Calculated properties

Dy2O2Te [I4/mmm], temperature: 300; Boltzmann equation in PET-OMat, on a structure that the potential relaxed and DFT didn't; share of the lattice thermal conductivity that is tunnelling between modes at 300 K by the Boltzmann equation in a learned potential: 2 %; share of the heat-carrying phonons' scattering that is by four-phonon collisions at 300 K by the Boltzmann equation in a learned potential: 7 %; free path beyond which half of the heat is carried at 300 K by the Boltzmann equation in a learned potential: 16.7 nm
CsScPt₄P₂ (cesium scandium platinum phosphide) [P4/mmm]; r²SCAN+rVV10, from the optical spectrum; plasma energy of the free electrons: 3.21 eV
Li₂CoO₃ (lithium cobalt oxide) [Fddd]; a learned potential, at 300 K with vibrations, on a structure that the potential relaxed and DFT didn't; volume at 300 K with vibrations by a learned potential: 8.04 Å³ per atom
gallium oxybromide [Pmmn]; r²SCAN+rVV10; magnetic moment: 0.00 μB per atom
Be2B3P7O24 [C222]; r²SCAN, of the electrons alone, at long wavelengths; refractive index: 1.465; birefringence: 0.009
L10 TiGa; DFT (PBEsol); volume: 15.1 Å³ per atom
Ba-Sr compound Ba₂Sr [P6₂22]; r2SCAN meta-GGA; volume: 63.0 Å³ per atom
CaBeSi (calcium beryllium silicide) [P6̄m2]; r2SCAN meta-GGA; volume: 19.1 Å³ per atom
CsLu(CO₃)₂ [P4̄m2]; HSE06 hybrid DFT; formation energy: -2.19 eV per atom
CsBaAu4 [P6/mmm], element: Au; a learned potential, harmonic, on a structure that the potential relaxed and DFT didn't; lowest optical phonon at Γ (negative if imaginary) by a learned potential: 42 cm⁻¹; highest phonon at Γ without the LO shift by a learned potential: 115 cm⁻¹; lowest phonon among the waves that double the cell (negative if imaginary) by a learned potential: 19 cm⁻¹; most imaginary phonon (negative, or 0 if there is none) by a learned potential: 0 cm⁻¹; top of the phonon spectrum by a learned potential: 124 cm⁻¹; mean phonon frequency by a learned potential: 72 cm⁻¹
InGaTe₂ (indium gallium telluride) [Pm]; r2SCAN meta-GGA; electron effective mass: 0.29 electron masses
Li₈ZrO₆ (lithium zirconium oxide) [R3̄]; a calculation of effective masses (r²SCAN on HSE06's structure, without spin-orbit coupling); hole mass in the lightest direction: 1.97 mₑ; hole mass in the heaviest direction: 4.25 mₑ; holes' distance to the next band at their edge: 0.05 eV; electrons' least distance to the next band, among the states near their edge: 0.07 eV; holes' least distance to the next band, among the states near their edge: 0.00 eV
Sr-Pd-Hg compound SrPdHg₂ [Cmcm]; r2SCAN meta-GGA; magnetic moment: 0.00 μB per atom
LiBaBr3 [Ama2]; r²SCAN+rVV10; volume: 28.8 Å³ per atom
beta-tin monosulfide, start: HSE06; G0W0@HSE06; least direct gap by G0W0 from HSE06: 1.25 eV; excess of the least direct gap over the band gap by G0W0 from HSE06: 0.49 eV; vs measured: SnS (α, orthorhombic): smallest direct gap = 1.3 eV
Li₂W₄O₁₃ (lithium tungsten oxide) [C2]; r2SCAN meta-GGA; volume: 12.8 Å³ per atom
Ba3Ga2TiO8 [Pc]; r2SCAN meta-GGA; formation energy: -2.81 eV per atom
Sr-Rh-Tl compound SrRh₃Tl₅ [P6/mmm]; r2SCAN meta-GGA; volume: 24.5 Å³ per atom
Mo4C3 [P-6m2]; r2SCAN meta-GGA; density: 8.62 g/cm³; energy above competing phases: 301 meV/atom; cohesive energy: 6.33 eV/atom; states at Fermi level: 0.54 per eV per atom
NaPb4CuTe5 [I-4]; r²SCAN, averaged at 300 K; mean hole mass: 0.456 mₑ
Hg-Zn compound Hg₃Zn₄ [R3̄m]; r2SCAN meta-GGA; density: 10.16 g/cm³; cohesive energy: 0.97 eV/atom; states at Fermi level: 0.278 per eV per atom
ZrNI [Cc]; HSE06 hybrid DFT; calculated least direct gap: 2.35 eV
PoSe₂ [R3̄m]; r²SCAN+rVV10; density: 6.81 g/cm³; cohesive energy: 2.75 eV/atom
Na₂CdF₄ (sodium cadmium fluoride) [I4̄2d]; r2SCAN meta-GGA; density: 4.66 g/cm³; cohesive energy: 3.70 eV/atom
Heusler YCu₂In; r2SCAN meta-GGA; density: 7.66 g/cm³; energy above competing phases: 42 meV/atom; cohesive energy: 3.94 eV/atom; states at Fermi level: 0.33 per eV per atom
Mg₃NF₃ [Pm3̄m]; HSE06 hybrid DFT; calculated band gap: 5.36 eV
BaGa3Sn [I4mm]; r2SCAN meta-GGA; phonon-limited resistivity at 300 K along the best direction in r2SCAN: 14.41 μΩ cm; ratio of the highest to the lowest resistivity by direction in r2SCAN: 8.07; phonon-limited resistivity at 77 K by Ziman's formula in r2SCAN: 4.13 μΩ cm; rise of the phonon-limited resistivity with temperature at 300 K in r2SCAN: 0.35 % per K; Drude lifetime of the electrons at 300 K: 10.4 fs; plasma energy in r2SCAN: 4.80 eV
Al₅Si₅C₆N₄ [P3m1]; a learned potential, quasi-harmonic to first order, on a structure that the potential relaxed and DFT didn't; mean linear thermal expansion at 300 K by a learned potential: 2.6 10⁻⁶/K; mean linear thermal expansion from 300 to 1000 K by a learned potential: 4.5 10⁻⁶/K; mean Grüneisen parameter at 300 K by a learned potential: 0.72; thermal pressure coefficient at 300 K by a learned potential: 1.64 MPa/K; thermal expansion along a at 300 K by a learned potential: 2.6 10⁻⁶/K; thermal expansion along b at 300 K by a learned potential: 2.6 10⁻⁶/K
alpha-AgGaO2 [R-3m]; r2SCAN meta-GGA; lowest frequency by r2SCAN among the optical phonons at the zone's centre and the waves that double the cell: 33 cm⁻¹
Th₂Si(P₂O₇)₃ [P2₁/m]; r2SCAN meta-GGA; static dielectric constant: 6.9
CuZnTlP₄ (copper zinc thallium phosphide) [I4̄m2]; r²SCAN+rVV10; volume: 19.4 Å³ per atom
LuAlF6 [R-3]; r²SCAN+rVV10; volume: 12.9 Å³ per atom